First-principles data

rhombohedral MgSiN2 (R3m)
functional: r2SCAN
lowest zone-centre optic mode frequency (negative when imaginary): 214.0 cm-1

rhombohedral SnSi3CGe3 (R3m)
functional: PET-OMat-S (machine-learned potential)
lowest zone-centre optic mode frequency (negative when imaginary): 76.98 cm-1

In4Se3S (P3m1)
functional: PET-MAD-S 1.6+D3(BJ) (machine-learned potential)
lowest zone-centre optic mode frequency (negative when imaginary): 19.50 cm-1

rhombohedral ScGa3O6 (R3)
functional: PBE
lowest zone-centre optic mode frequency (negative when imaginary): 148.8 cm-1